First-principles data

Q: What does PET-OMAD-S (machine-learned potential) give for In at the Pb position (site 1 of 2) in lead zirconium niobium oxide Pb2ZrNbO6 (space group R3m) (1 in 8)?
A: The substitution energy is -0.8 eV.

Q: What does BEEF-vdW give for a 2D sheet of tantalum molybdenum rhenium selenide TaMoReSe6 (space group Cm) (2 layers)?
A: The computed bandgap is 0.9 eV.

Q: What does r2SCAN give for NbMoN2 (space group P63/mmc)?
A: The DOS within ~0.2 eV of EF is 0.266 states/eV per atom.

Q: What does AM05 give for MgLaNO (space group Pca21)?
A: The computed widest gap in the density of states around EF is 1.528 eV and the computed ε(lowest unoccupied) − ε(highest occupied) is 1.528 eV.

Task: estimate the TM result for a thin film exposing the (10-10) face of Zr3C2N (about 8 Å thick ({211} on the underlying cubic axes), with O for the outermost C).
Answer: DOS within ~0.2 eV of EF 0.481 states/eV per atom

Task: estimate the r2SCAN result for intermetallic MgScPt (space group Pnma).
Answer: lattice parameter along the a axis 6.670 angstrom, unit-cell parameter b 4.115 angstrom and c 8.285 angstrom

Task: estimate the r2SCAN result for Cd2Ge2PAs3 (space group C2).
Answer: direction-averaged hole mass mh (harmonic mean) 0.069 m0, G_VRH 32.90 GPa, E_Hill 84.40 GPa, νH 0.283, polycrystalline P-wave velocity 4.530 km/s and polycrystalline shear wave velocity 2.494 km/s

Task: estimate the r2SCAN result for intermetallic LaIr2Ga2(100) (space group P4/nmm) (8.5 Å film).
Answer: DOS within ~0.2 eV of EF 0.489 states/eV per atom

Task: estimate the HSE06 result for Si at the As position in Ga2InAsSb2 (space group Imm2) (11.1% Si).
Answer: computed widest gap in the density of states around EF 0.641 eV and computed ε(lowest unoccupied) − ε(highest occupied) 0.000 eV

Task: estimate the HSE06 result for Ti at the Ta position (site 3 of 3) in intermetallic Ta5Mo3 (space group C2/m) (1 in 15).
Answer: DOS within ~0.4 eV of EF 0.665 states/eV per atom

Task: estimate the TASK result for a neutral Al vacancy defect (site 2 of 4) in Al4Ga4N7P (space group Cm) (32-atom cell) (remark: doubtful: a label or description may not fit the structure that was computed).
Answer: computed widest gap in the density of states around EF 0.859 eV and computed ε(lowest unoccupied) − ε(highest occupied) 0.000 eV

Task: estimate the PBEsol result for Ge at the Ga position in intermetallic CrIrGa2 (space group Fm-3m) (1 in 16).
Answer: DOS within ~0.4 eV of EF 0.724 states/eV per atom, spin polarization around the Fermi energy -33.09 %, total spin magnetic moment of the cell 22.74 μB and maximum local spin moment 2.775 μB